First-principles data

Cs2Rb3TlCl6 (space group C2/m)
functional: r2SCAN+rVV10
electron effective mass: 0.83 m_e